Relaxed structures from a DFT study of In on Ga's site at the P core of the 90° Shockley partial in GaP (F-43m)

They can include metastable forms and reference structures, such as a clean host or a free molecule. Learned potentials proposed many of the starting structures, and made any amorphous part.

The defect in the dipole's cell (Ga287InP288, charge +2), relaxed in r2SCAN:
576
Lattice="18.8726 -18.9398 0.0166 21.1277 18.9398 -0.0294 0 0 15.4207" pbc="T T T"
Ga 21.847 -15.369 0.011
P 15.07 -13.017 0.01
Ga 17.302 -12.223 0.011
P 10.558 -9.855 0.021
P 17.275 -9.856 0.007
Ga 19.505 -9.07 0.005
P 19.544 -6.705 0.004
P 26.161 -6.714 0.001
Ga 28.379 -5.959 0.021
Ga 8.267 -5.89 0.015
Ga 15.1 -5.907 0.002
Ga 21.772 -5.915 0.001
P 34.851 -3.667 0.005
P 28.446 -3.591 0.015
P 8.182 -3.523 0.014
P 15.22 -3.543 -0.001
P 21.894 -3.549 -0.003
Ga 3.663 -2.76 0.01
Ga 17.492 -2.76 0
P 3.329 -0.4 0.048
P 17.817 -0.409 0
Ga 1.067 0.405 0.004
P 34.067 2.702 -0.002
P 20.331 2.76 -0.007
P 13.796 2.892 -0.006
Ga 16.005 3.61 -0.005
Ga 22.574 3.565 -0.011
Ga 36.299 3.558 -0.014
P 16.07 5.949 0.004
P 22.681 5.924 -0.005
P 29.418 5.901 0.043
Ga 18.28 6.721 -0.003
Ga 24.922 6.705 0
Ga 31.675 6.692 0.002
P 11.67 9.055 -0.009
P 18.298 9.071 0.003
P 24.956 9.072 -0.002
Ga 13.88 9.815 0.026
Ga 20.508 9.867 -0.006
Ga 27.19 9.865 0.009
P 20.47 12.227 -0.009
P 27.166 12.236 -0.007
Ga 16.06 12.93 0
Ga 22.684 13.018 -0.013
P 22.575 15.381 -0.023
Ga 18.137 16.143 -0.016
Ga 7.584 0.421 0.064
Ga 29.389 3.524 0.099
P 13.856 12.159 0.069
Ga 13.407 0.595 0.199
Ga 30.674 -2.913 0.251
P 31.291 -0.645 0.89
Ga 11.122 0.603 1.341
P 33.377 -0.623 1.68
P 11.764 -3.438 1.801
Ga 23.405 0.407 1.848
P 10.548 2.844 1.833
P 16.325 -16.172 1.933
Ga 18.541 -15.367 1.936
P 18.429 -13.011 1.934
P 25.041 -12.976 1.915
Ga 13.911 -12.257 1.939
Ga 20.644 -12.219 1.932
P 13.909 -9.869 1.933
P 20.613 -9.86 1.93
P 27.219 -9.855 1.917
Ga 16.153 -9.073 1.937
Ga 22.826 -9.066 1.929
Ga 29.44 -9.136 1.93
P 29.434 -6.804 1.936
P 16.195 -6.699 1.94
P 22.857 -6.709 1.927
P 9.45 -6.637 1.939
Ga 18.442 -5.917 1.933
Ga 25.074 -5.935 1.925
Ga 11.707 -5.831 1.879
P 18.567 -3.551 1.936
P 25.167 -3.573 1.919
P 4.827 -3.533 1.947
Ga 33.772 -2.949 1.95
Ga 20.817 -2.751 1.922
Ga 27.382 -2.821 1.934
Ga 14.108 -2.717 1.906
P 27.711 -0.46 1.86
P 21.136 -0.397 1.9
Ga 16.809 0.414 1.938
Ga 37.781 0.413 1.902
P 4.073 2.768 1.921
P 17.034 2.767 1.924
P 23.691 2.759 1.906
Ga 32.833 3.429 1.932
Ga 25.972 3.524 1.915
Ga 6.237 3.623 1.891
Ga 19.256 3.561 1.922
Ga 12.716 3.682 1.907
P 32.791 5.834 1.918
P 19.359 5.919 1.925
P 26.05 5.899 1.923
P 12.763 6.003 1.927
Ga 14.982 6.721 1.933
Ga 21.58 6.718 1.923
Ga 8.365 6.751 1.877
P 14.987 9.06 1.95
P 21.614 9.08 1.924
P 28.329 9.078 1.942
Ga 17.194 9.84 1.934
Ga 23.84 9.872 1.923
P 17.158 12.19 1.937
P 23.813 12.238 1.918
Ga 19.354 12.999 1.922
Ga 26.04 13.039 1.923
P 19.247 15.358 1.912
Ga 21.438 16.166 1.905
P 21.14 18.53 1.904
Ga 9.438 -9.034 1.953
Ga 31.637 -6.075 2.048
Ga 7.057 -2.703 1.977
P 14.588 -0.388 1.977
Ga 4.44 0.417 1.973
Ga 28.3 6.692 1.972
P 6.734 -0.342 2.094
P 30.479 2.662 2.059
P 31.605 -3.743 2.191
Ga 29.851 0.375 2.426
P 11.319 -0.362 3.568
Ga 26.594 0.384 3.737
Ga 34.323 0.38 3.73
Ga 26.116 -9.107 3.848
P 12.813 -6.639 3.837
P 28.329 -3.767 3.85
P 21.889 -3.556 3.848
Ga 24.116 -2.767 3.842
Ga 10.735 -2.669 3.778
P 24.384 -0.409 3.813
P 36.62 -0.418 3.767
Ga 1.085 0.41 3.845
Ga 20.069 0.407 3.85
P 34.053 2.73 3.836
P 13.745 2.778 3.819
P 20.339 2.76 3.845
P 7.288 2.89 3.837
Ga 15.957 3.558 3.849
Ga 22.585 3.56 3.837
Ga 36.3 3.551 3.825
Ga 9.479 3.68 3.781
P 22.691 5.925 3.845
P 9.467 6.009 3.799
Ga 24.932 6.714 3.847
P 24.974 9.089 3.847
P 20.463 12.215 3.849
P 27.217 12.291 3.847
Ga 22.675 13.009 3.844
P 22.561 15.37 3.835
Ga 18.137 16.165 3.831
P 19.651 -16.173 3.864
Ga 21.85 -15.367 3.864
P 15.068 -13.025 3.861
P 21.744 -13.015 3.86
Ga 17.301 -12.229 3.86
Ga 23.945 -12.22 3.855
P 10.558 -9.871 3.872
P 17.277 -9.864 3.86
P 23.909 -9.872 3.856
Ga 19.507 -9.076 3.858
Ga 12.792 -9.035 3.854
P 26.118 -6.769 3.854
P 19.546 -6.713 3.856
Ga 28.339 -6.088 3.862
Ga 15.079 -5.882 3.864
Ga 21.772 -5.917 3.853
Ga 8.335 -5.791 3.872
P 34.858 -3.634 3.892
P 15.173 -3.507 3.873
P 8.354 -3.373 3.872
Ga 3.641 -2.769 3.864
Ga 17.466 -2.746 3.86
P 3.32 -0.407 3.864
P 17.802 -0.394 3.896
Ga 13.533 0.413 3.9
P 27.069 2.715 3.866
P 16.046 5.912 3.859
P 29.421 5.863 3.917
Ga 18.261 6.696 3.853
Ga 31.676 6.672 3.855
Ga 11.673 6.755 3.851
P 11.667 9.084 3.857
P 18.289 9.051 3.857
Ga 13.891 9.799 3.889
Ga 20.499 9.855 3.852
Ga 27.212 9.902 3.86
P 13.878 12.13 3.934
Ga 16.059 12.95 3.872
Ga 29.396 3.474 3.982
Ga 30.446 -2.926 4.106
Ga 7.707 0.591 4.064
P 29.864 -0.616 4.67
Ga 9.983 0.601 5.202
P 27.783 -0.607 5.513
P 33.427 -0.469 5.696
Ga 37.74 0.402 5.704
P 10.523 2.842 5.69
Ga 12.727 3.6 5.748
Ga 8.37 6.746 5.742
P 21.132 18.539 5.734
P 16.305 -16.178 5.786
Ga 18.528 -15.376 5.789
P 18.419 -13.018 5.791
P 25.042 -12.975 5.793
Ga 13.945 -12.218 5.789
Ga 20.636 -12.227 5.789
P 20.605 -9.868 5.788
P 27.222 -9.854 5.777
P 13.925 -9.844 5.779
Ga 16.166 -9.063 5.785
Ga 22.818 -9.076 5.782
Ga 29.437 -9.114 5.803
Ga 9.438 -9.042 5.8
P 29.433 -6.779 5.81
P 16.205 -6.696 5.78
P 22.844 -6.722 5.783
P 9.449 -6.644 5.797
Ga 25.06 -5.962 5.782
Ga 18.449 -5.916 5.782
Ga 11.705 -5.834 5.782
P 4.809 -3.553 5.784
P 18.573 -3.553 5.778
P 25.129 -3.61 5.779
P 11.756 -3.435 5.782
Ga 27.339 -2.917 5.761
Ga 20.82 -2.755 5.776
Ga 33.738 -2.835 5.794
Ga 7.031 -2.722 5.782
Ga 14.078 -2.695 5.823
P 21.129 -0.401 5.776
Ga 4.321 0.421 5.805
Ga 16.688 0.41 5.825
Ga 23.365 0.419 5.754
P 4.07 2.777 5.777
P 17.019 2.759 5.779
P 23.671 2.768 5.772
Ga 19.251 3.55 5.772
Ga 32.922 3.539 5.802
Ga 6.244 3.623 5.789
Ga 25.938 3.552 5.767
P 12.753 5.944 5.765
P 19.356 5.91 5.778
P 26.039 5.917 5.78
P 32.842 5.906 5.78
Ga 14.968 6.699 5.79
Ga 21.579 6.708 5.773
Ga 28.291 6.7 5.817
P 14.984 9.042 5.812
P 21.612 9.071 5.776
P 28.326 9.082 5.791
Ga 17.192 9.826 5.786
Ga 23.838 9.86 5.774
P 17.163 12.176 5.788
P 23.808 12.226 5.769
Ga 19.353 13.004 5.775
Ga 26.032 13.024 5.768
P 19.244 15.368 5.763
Ga 21.437 16.174 5.761
Ga 31.64 -6.046 5.867
P 6.532 -0.392 5.854
P 14.386 -0.338 5.937
P 30.685 2.704 5.922
P 31.609 -3.704 5.952
Ga 31.288 0.409 6.236
P 9.792 -0.384 7.418
Ga 10.412 -2.692 7.627
P 24.519 -0.406 7.62
Ga 26.821 0.391 7.566
Ga 34.538 0.368 7.579
Ga 9.489 3.646 7.632
P 19.647 -16.174 7.717
Ga 21.847 -15.368 7.721
P 15.071 -13.014 7.721
P 21.75 -13.01 7.716
Ga 17.303 -12.221 7.72
Ga 23.944 -12.185 7.71
P 10.557 -9.863 7.73
P 17.275 -9.856 7.717
P 23.922 -9.838 7.71
Ga 12.799 -9.058 7.711
Ga 19.505 -9.07 7.715
Ga 26.137 -9.067 7.703
P 12.839 -6.677 7.691
P 19.542 -6.706 7.714
P 26.159 -6.715 7.711
Ga 28.377 -5.962 7.731
Ga 8.267 -5.89 7.724
Ga 15.098 -5.908 7.712
Ga 21.77 -5.915 7.711
P 28.439 -3.595 7.725
P 34.839 -3.649 7.708
P 8.182 -3.522 7.724
P 15.219 -3.544 7.709
P 21.89 -3.55 7.707
Ga 3.665 -2.759 7.721
Ga 17.49 -2.762 7.71
Ga 24.12 -2.755 7.7
P 17.814 -0.41 7.71
P 36.749 -0.423 7.661
Ga 1.071 0.407 7.713
Ga 20.052 0.407 7.691
P 27.1 2.736 7.668
P 34.08 2.711 7.715
P 7.332 2.787 7.696
P 20.329 2.759 7.702
P 13.798 2.891 7.704
Ga 16.005 3.609 7.706
Ga 22.571 3.565 7.697
Ga 36.306 3.563 7.698
P 16.07 5.948 7.717
P 22.68 5.924 7.704
P 29.425 5.867 7.739
P 9.462 5.979 7.663
Ga 11.675 6.721 7.691
Ga 18.281 6.719 7.707
Ga 24.92 6.706 7.708
Ga 31.674 6.682 7.708
P 11.671 9.054 7.701
P 18.3 9.069 7.713
P 24.955 9.072 7.706
Ga 13.881 9.814 7.738
Ga 20.509 9.865 7.705
Ga 27.189 9.867 7.715
P 20.472 12.226 7.702
P 27.166 12.237 7.702
Ga 16.054 12.943 7.707
Ga 22.685 13.018 7.698
P 22.578 15.381 7.687
Ga 18.13 16.148 7.692
P 3.331 -0.4 7.758
Ga 7.585 0.42 7.772
Ga 29.409 3.478 7.789
P 13.856 12.158 7.78
Ga 30.661 -2.895 7.935
Ga 13.407 0.595 7.912
P 31.265 -0.6 8.46
Ga 11.125 0.604 9.046
P 33.332 -0.602 9.362
P 11.764 -3.437 9.511
P 10.549 2.844 9.543
P 16.327 -16.171 9.644
Ga 18.543 -15.366 9.647
P 18.429 -13.01 9.644
P 25.041 -12.977 9.626
Ga 13.911 -12.257 9.649
Ga 20.644 -12.219 9.642
P 13.908 -9.869 9.644
P 20.612 -9.861 9.64
P 27.219 -9.856 9.627
Ga 16.153 -9.073 9.647
Ga 22.825 -9.067 9.64
Ga 29.44 -9.137 9.639
P 29.433 -6.806 9.645
P 22.855 -6.711 9.637
P 9.45 -6.637 9.647
Ga 18.441 -5.918 9.644
Ga 25.071 -5.937 9.635
Ga 11.707 -5.831 9.589
P 18.566 -3.552 9.647
P 25.161 -3.575 9.628
Ga 33.754 -2.926 9.648
Ga 20.815 -2.752 9.633
Ga 27.375 -2.824 9.643
Ga 14.109 -2.717 9.617
P 27.677 -0.461 9.551
P 21.128 -0.397 9.61
Ga 23.391 0.409 9.557
Ga 37.78 0.413 9.594
P 4.073 2.768 9.632
P 17.034 2.766 9.635
P 23.687 2.76 9.614
Ga 32.831 3.429 9.641
Ga 25.966 3.527 9.618
Ga 6.237 3.622 9.6
Ga 19.257 3.56 9.633
Ga 12.716 3.682 9.617
P 32.79 5.834 9.629
P 19.359 5.917 9.635
P 26.049 5.901 9.628
P 12.763 6.003 9.637
Ga 14.982 6.722 9.645
Ga 21.581 6.717 9.633
Ga 8.365 6.75 9.586
P 21.615 9.079 9.634
P 28.33 9.076 9.641
Ga 17.193 9.84 9.641
Ga 23.84 9.871 9.633
P 17.158 12.191 9.639
P 23.814 12.238 9.629
Ga 19.354 13 9.63
Ga 26.041 13.039 9.632
P 19.246 15.359 9.616
Ga 21.437 16.167 9.612
P 21.138 18.53 9.606
Ga 9.438 -9.034 9.659
P 16.194 -6.699 9.65
P 4.827 -3.533 9.657
Ga 7.058 -2.704 9.687
P 14.59 -0.388 9.689
Ga 4.44 0.417 9.683
Ga 16.811 0.413 9.651
Ga 28.3 6.69 9.662
P 14.987 9.062 9.662
Ga 31.631 -6.06 9.75
P 6.736 -0.343 9.803
P 30.475 2.659 9.769
P 31.59 -3.724 9.881
Ga 29.827 0.369 10.05
P 11.316 -0.361 11.277
Ga 26.577 0.388 11.434
Ga 34.338 0.383 11.425
P 12.814 -6.636 11.547
Ga 10.735 -2.668 11.489
P 24.371 -0.407 11.519
P 36.631 -0.416 11.458
P 34.047 2.732 11.549
P 13.746 2.779 11.53
P 7.289 2.89 11.547
Ga 22.585 3.56 11.547
Ga 36.298 3.55 11.535
Ga 9.48 3.68 11.49
P 9.467 6.009 11.509
P 22.56 15.37 11.543
Ga 18.136 16.165 11.534
P 19.651 -16.174 11.574
Ga 21.85 -15.368 11.574
P 15.068 -13.025 11.572
P 21.743 -13.016 11.571
Ga 17.301 -12.229 11.57
Ga 23.944 -12.223 11.565
P 10.558 -9.864 11.581
P 17.278 -9.864 11.57
P 23.906 -9.875 11.566
Ga 19.507 -9.076 11.568
Ga 26.113 -9.111 11.558
Ga 12.793 -9.031 11.564
P 26.112 -6.775 11.563
P 19.546 -6.713 11.567
Ga 28.333 -6.098 11.571
Ga 15.08 -5.881 11.575
Ga 21.771 -5.918 11.563
Ga 8.336 -5.792 11.581
P 28.322 -3.782 11.556
P 21.888 -3.556 11.559
P 34.857 -3.639 11.58
P 15.174 -3.506 11.583
P 8.354 -3.374 11.582
Ga 3.641 -2.77 11.574
Ga 24.114 -2.767 11.553
Ga 17.467 -2.745 11.571
P 3.32 -0.408 11.573
P 17.804 -0.394 11.608
Ga 1.082 0.409 11.552
Ga 13.532 0.414 11.61
Ga 20.07 0.407 11.564
P 27.057 2.72 11.569
P 20.34 2.761 11.557
Ga 15.958 3.558 11.56
P 16.047 5.912 11.57
P 22.692 5.925 11.555
P 29.413 5.891 11.612
Ga 18.262 6.697 11.563
Ga 24.933 6.714 11.555
Ga 31.675 6.681 11.561
Ga 11.674 6.756 11.561
P 11.666 9.086 11.567
P 18.289 9.052 11.565
P 24.975 9.089 11.557
Ga 13.888 9.809 11.597
Ga 20.499 9.855 11.562
Ga 27.214 9.899 11.565
P 13.872 12.144 11.64
P 20.462 12.216 11.558
P 27.218 12.289 11.555
Ga 16.059 12.949 11.571
Ga 22.675 13.009 11.553
Ga 29.368 3.513 11.659
Ga 30.438 -2.936 11.802
Ga 7.704 0.591 11.773
P 29.823 -0.641 12.273
Ga 9.986 0.602 12.917
P 27.774 -0.617 13.191
P 33.543 -0.52 13.402
Ga 37.739 0.399 13.411
P 10.524 2.844 13.4
P 21.133 18.538 13.441
P 16.302 -16.181 13.495
Ga 18.526 -15.378 13.5
P 18.418 -13.019 13.501
P 25.042 -12.975 13.503
Ga 13.954 -12.204 13.499
Ga 20.636 -12.228 13.5
P 20.604 -9.869 13.498
P 27.222 -9.853 13.487
P 13.93 -9.834 13.49
Ga 16.17 -9.058 13.496
Ga 22.817 -9.078 13.492
Ga 29.438 -9.112 13.514
Ga 9.438 -9.038 13.51
P 29.434 -6.777 13.521
P 16.207 -6.692 13.491
P 22.843 -6.723 13.494
P 9.449 -6.641 13.508
Ga 25.059 -5.965 13.492
Ga 18.451 -5.914 13.493
Ga 11.705 -5.832 13.493
P 4.809 -3.555 13.494
P 18.575 -3.552 13.489
P 25.128 -3.613 13.489
P 11.757 -3.434 13.492
Ga 27.339 -2.924 13.466
Ga 33.767 -2.869 13.502
Ga 20.823 -2.754 13.488
Ga 7.031 -2.724 13.493
Ga 14.079 -2.694 13.533
P 21.136 -0.4 13.49
Ga 4.319 0.421 13.515
Ga 16.69 0.411 13.537
Ga 23.373 0.418 13.47
P 4.07 2.777 13.488
P 17.02 2.759 13.49
P 23.672 2.769 13.484
Ga 6.245 3.623 13.5
Ga 12.728 3.601 13.457
Ga 19.252 3.551 13.483
Ga 25.937 3.554 13.477
Ga 32.923 3.576 13.508
P 12.753 5.946 13.476
P 19.356 5.912 13.489
P 26.039 5.919 13.491
P 32.85 5.935 13.49
Ga 8.371 6.747 13.453
Ga 14.967 6.703 13.498
Ga 21.581 6.708 13.484
Ga 28.288 6.708 13.527
P 14.982 9.046 13.519
P 21.613 9.071 13.487
P 28.326 9.088 13.501
Ga 17.192 9.827 13.493
Ga 23.839 9.86 13.485
P 17.162 12.176 13.493
P 23.807 12.226 13.479
Ga 19.352 13.004 13.483
Ga 26.033 13.022 13.478
P 19.242 15.368 13.469
Ga 21.436 16.174 13.469
Ga 31.639 -6.032 13.579
P 6.534 -0.393 13.565
P 14.386 -0.337 13.647
P 30.64 2.867 13.611
P 31.612 -3.686 13.662
In 31.286 0.462 13.987
P 9.792 -0.385 15.132
Ga 10.412 -2.694 15.338
P 24.542 -0.406 15.333
Ga 26.856 0.389 15.28
Ga 34.569 0.357 15.303
Ga 9.488 3.647 15.344
P 19.646 -16.175 15.428
P 21.75 -13.011 15.427
Ga 23.944 -12.185 15.421
P 23.923 -9.838 15.421
Ga 12.802 -9.054 15.422
Ga 26.138 -9.066 15.414
P 12.84 -6.674 15.402
Ga 24.126 -2.754 15.411
P 36.774 -0.426 15.383
Ga 20.056 0.407 15.404
P 27.102 2.739 15.38
P 7.332 2.788 15.407
P 9.462 5.98 15.374
Ga 11.674 6.722 15.402
